Calculated properties

According to r²SCAN + transition-state theory, O-vacancy defect in a-In-Ga-Zn-O of metal composition In:Ga:Zn = 3:1:1 (atomic) (independent structural model 3 with 168 atoms) (remark: a learned potential made the glass; not checked against measurements) has an activation energy E<sub>a</sub> for diffusion of the defect with charge +2 between 100 and 400 °C of 1.22 eV and a log₁₀(D₀ / cm² s⁻¹) for charge state +2, 100–400 °C of -2.5.
At the r²SCAN + transition-state theory level, V_O defect in amorphous InGaZnO<sub>4</sub> generated with a cooling rate of 270 K/ps (independent structural model 3 with 168 atoms) (remark: a learned potential made the glass; not checked against measurements; corrected for the glass's own relaxation) shows an activation energy E<sub>a</sub> for diffusion of the defect with charge +2 between 100 and 400 °C of 1.37 eV and a log₁₀(D₀ / cm² s⁻¹) for charge state +2, 100–400 °C of -1.9.
At the r²SCAN + transition-state theory level, O-vacancy defect in an a-In-Ga-O film composition of In:Ga = 1:1 (atomic) (independent structural model 5 with 180 atoms) (remark: a learned potential made the glass; not checked against measurements) shows an activation energy E<sub>a</sub> for diffusion of the defect with charge +2 between 100 and 400 °C of 1.06 eV and a log₁₀(D₀ / cm² s⁻¹) for charge state +2, 100–400 °C of -2.1.
According to HSE06 + transition-state theory with r²SCAN prefactors, an O vacancy in amorphous In-Zn oxide (In:Zn = 1:3) (153-atom sample no. 2) (remark: a learned potential made the glass; not checked against measurements) has an activation energy E<sub>a</sub> for diffusion of the defect with charge +2 between 100 and 400 °C of 1.49 eV and a log₁₀(D₀ / cm² s⁻¹) for charge state +2, 100–400 °C of -0.5.
According to r²SCAN + transition-state theory, an O vacancy in amorphous In-Ga-Zn oxide (In:Ga:Zn = 1:4:1) (174-atom sample no. 2) (remark: a learned potential made the glass; not checked against measurements) has an activation energy E<sub>a</sub> for diffusion of the defect with charge +2 between 100 and 400 °C of 1.08 eV and a log₁₀(D₀ / cm² s⁻¹) for charge state +2, 100–400 °C of -1.9.
At the DD-PBE0 + transition-state theory with r²SCAN prefactors level, O-vacancy defect in a-In-Ga-Zn-O of metal composition In:Ga:Zn = 3:1:2 (atomic) (independent structural model 7 with 168 atoms) (remark: a learned potential made the glass; not checked against measurements) shows an activation energy E<sub>a</sub> for diffusion of the defect with charge +2 between 100 and 400 °C of 1.66 eV and a log₁₀(D₀ / cm² s⁻¹) for charge state +2, 100–400 °C of -1.3.
According to HSE06 + transition-state theory with r²SCAN prefactors, H at an interstitial site in amorphous Ga-Zn oxide (Ga:Zn = 5:1 at. ratio) (average of all samples) (remark: a learned potential made the glass; the activation energy is too high, to judge by measurements) has an activation energy E<sub>a</sub> for diffusion of the defect with charge +1 between 100 and 400 °C of 1.34 eV.
At the HSE06 + transition-state theory with r²SCAN prefactors level, an O vacancy in amorphous In-Ga-Zn oxide (In:Ga:Zn = 2:1:3) (162-atom sample no. 5) (remark: a learned potential made the glass; not checked against measurements) shows an activation energy E<sub>a</sub> for diffusion of the defect with charge +2 between 100 and 400 °C of 1.38 eV and a log₁₀(D₀ / cm² s⁻¹) for charge state +2, 100–400 °C of -2.4.
According to r²SCAN + transition-state theory, H at an interstitial site in amorphous In-Ga oxide (In:Ga = 2:1 at. ratio) (independent structural model 5 with 180 atoms) (remark: a learned potential made the glass; the activation energy is too high, to judge by measurements) has an activation energy E<sub>a</sub> for diffusion of the defect with charge +1 between 100 and 400 °C of 1.29 eV and a log₁₀(D₀ / cm² s⁻¹) for charge state +1, 100–400 °C of -1.4.
At the HSE06 + transition-state theory with r²SCAN prefactors level, O-vacancy defect in a-In-Ga-Zn-O of metal composition In:Ga:Zn = 10:1:1 (atomic) (independent structural model 7 with 177 atoms) (remark: a learned potential made the glass; not checked against measurements; the highest saddle's energy is only estimated; corrected for the glass's own relaxation) shows an activation energy E<sub>a</sub> for diffusion of the defect with charge +2 between 100 and 400 °C of 1.11 eV and a log₁₀(D₀ / cm² s⁻¹) for charge state +2, 100–400 °C of -2.5.
According to r²SCAN + transition-state theory, an O vacancy in amorphous In-Ga-Zn oxide (In:Ga:Zn = 5:1:6) (162-atom sample no. 1) (remark: a learned potential made the glass; not checked against measurements; the highest saddle's energy is only estimated) has an activation energy E<sub>a</sub> for diffusion of the defect with charge +2 between 100 and 400 °C of 0.95 eV and a log₁₀(D₀ / cm² s⁻¹) for charge state +2, 100–400 °C of -3.3.
At the HISS + transition-state theory with r²SCAN prefactors level, H at an interstitial site in amorphous In-Ga-Zn oxide (In:Ga:Zn = 3:2:1 at. ratio) (independent structural model 2 with 174 atoms) (remark: a learned potential made the glass; the activation energy is too high, to judge by measurements) shows an activation energy E<sub>a</sub> for diffusion of the defect with charge +1 between 100 and 400 °C of 1.05 eV and a log₁₀(D₀ / cm² s⁻¹) for charge state +1, 100–400 °C of -1.6.
According to DD-PBE0 + transition-state theory with r²SCAN prefactors, O-vacancy defect in an a-In-Ga-O film composition of In:Ga = 1:5 (atomic) (independent structural model 5 with 180 atoms) (remark: a learned potential made the glass; not checked against measurements) has an activation energy E<sub>a</sub> for diffusion of the defect with charge +2 between 100 and 400 °C of 1.55 eV and a log₁₀(D₀ / cm² s⁻¹) for charge state +2, 100–400 °C of -0.9.
At the r²SCAN + transition-state theory level, O-vacancy defect in a-In-Ga-Zn-O of metal composition In:Ga:Zn = 4:2:3 (atomic) (independent structural model 4 with 168 atoms) (remark: a learned potential made the glass; not checked against measurements) shows an activation energy E<sub>a</sub> for diffusion of the defect with charge +2 between 100 and 400 °C of 1.23 eV and a log₁₀(D₀ / cm² s⁻¹) for charge state +2, 100–400 °C of -1.8.
According to HISS + transition-state theory with r²SCAN prefactors, H at an interstitial site in amorphous In-Ga-Zn oxide (In:Ga:Zn = 2:2:1 at. ratio) (independent structural model 7 with 168 atoms) (remark: a learned potential made the glass; the activation energy is too high, to judge by measurements) has an activation energy E<sub>a</sub> for diffusion of the defect with charge +1 between 100 and 400 °C of 1.30 eV and a log₁₀(D₀ / cm² s⁻¹) for charge state +1, 100–400 °C of -1.1.
At the r²SCAN + transition-state theory level, H at an interstitial site in amorphous In-Ga oxide (In:Ga = 3:1 at. ratio) (independent structural model 5 with 180 atoms) (remark: a learned potential made the glass; the activation energy is too high, to judge by measurements) shows an activation energy E<sub>a</sub> for diffusion of the defect with charge +1 between 100 and 400 °C of 1.62 eV and a log₁₀(D₀ / cm² s⁻¹) for charge state +1, 100–400 °C of -1.0.